Computed values

elementary step Ti(NH)F* → TiF* + NH* on TiN(100) with mixed N/Ti termination; RPBE//rev-vdW-DF2; activation energy from the adsorbed reactant: 2.59 eV
cluster of 5 Al atoms on Co(0001), lowest flat-lying form; RPBE; shortest Al-Al distance in the cluster: 2.69 Å; d_min to surface Co: 2.39 Å; Q_Bader of the cluster: 3.28 e; Σm_Hirshfeld over the cluster atoms (spin only): 0.5 μB; cluster–substrate binding energy excluding the relaxation of the detached cluster (positive = bound): 9.44 eV
amorphous In-Ga-Zn oxide (In:Ga:Zn = 1:3:2), O atom (bonded to 1 In, 1 Ga and 1 Zn at 1.86 to 2.14 Å), defect-free, quenched sample 5; r2SCAN with semicore states (remark: such values missed their lab check; a learned potential made the glass); NQCC C_Q for ¹⁷O: 5.40 MHz
Si, interstitial H atom complexed with an interstitial C atom (Hᵢ–Cᵢ), charge -1, atom: C with 1 H at 1.10 Å and 3 Si at 1.88 to 1.89 Å, part of the defect; PBEsol ΔSCF on r2SCAN geometries (remark: such values missed their lab check; one k-point can split like atoms by about 0.3 eV); C 1s XPS chemical shift vs. C on the Si site (q = 0): -1.39 eV